Ca2Ge [Pnma], -1.5% biaxial strain in the (001) plane; DFT-r2SCAN; energy relative to the unstrained cell 3.096 meV/atom; mean in-plane stress, positive in tension -1.110 GPa